DFT results

PBE run on ordered YTiGe₀.₅Si₀.₅ (space group No. 99), point defect Ga_Ge, 1-in-4 replacement finished: density of states within about 0.4 eV of the Fermi level = 1.082 states/eV per atom